Simulation summary

formula & symmetry & method & remark & result \\
\hline
Rh6Sn3B2Bi2 & P-62m & r2SCAN meta-GGA & - & C_abs/V of a small sphere in water (400–700 nm) 14 μm²/μm³; C_abs/V of a small sphere in water (700–1350 nm) 5.6 μm²/μm³ \\
C15 LaRh2 & Fd-3m & r2SCAN meta-GGA & - & ε″ (interband, 0.5 eV) 64; ε″ (interband, 0.75 eV) 60; ε″ (interband, 1 eV) 54; ε″ (interband, 1.25 eV) 47; ε″ (interband, 1.5 eV) 43; ε″ (interband, 2 eV) 23 \\
SbNS2F6 & C2/m & r2SCAN+rVV10 & - & b-axis hole mass mh,b 2.2 m0; mh at 9° to the (100) plane normal 3.5 m0 \\
LaMg2Ga6 & P6/mmm & r2SCAN meta-GGA & - & optical reflectivity R at 450 nm 59 %; optical reflectivity R at 550 nm 56 %; optical reflectivity R at 633 nm 56 %; optical reflectivity R at 650 nm 57 % \\
Zn2In2O5 & P6_3/mmc & r2SCAN shifted to the HSE06 gap & - & calculated absorption onset relative to the band gap 0.09 eV; E_onset (direct absorption, α = 10/μm) 3.41 eV; direct absorption coefficient at 589 nm 0.00 per μm; ideal solar cell efficiency η (thickness L = 0.5 μm, direct absorption) 11.4 % \\
Ba3As & R-3m & r2SCAN+rVV10 & - & nearest-neighbour bond length d(Ba–As) 3.23 Å; shortest Ba–Ba bond length 4.42 Å \\
Zr5Mn & C2/m & r2SCAN meta-GGA & - & magnetization 0.14 T; spin polarization at EF -14 % \\
LaRhSi2 & Pnma & r2SCAN meta-GGA & - & E_form -1.0 eV atom⁻¹ \\
AgBi2F8 & C2/m & r2SCAN meta-GGA & - & effective electron mass in the b direction 1.1 m0; electron effective mass along a direction 2° from [100] 25 m0 \\
Sm(IO3)3 & P21/c & r2SCAN meta-GGA & 4f levels left out & dE_g/dP -29.5 meV/GPa; calculated band gap volume deformation potential 0.93 eV; calculated aV (lowest direct gap) 0.51 eV; B 31.5 GPa \\
Ca2InSn & P4/mmm & r2SCAN meta-GGA & - & average volume of calcium atoms by Bader partitioning 15.4 Å³; average volume of indium atoms by Bader partitioning 40.4 Å³; average volume of tin atoms by Bader partitioning 42.2 Å³ \\
K3Na2LiTeO6 & Cc & r2SCAN meta-GGA & - & me* along [10−1] 0.47 m0; effective electron mass m*e (⊥ to that direction) 0.48 m0 \\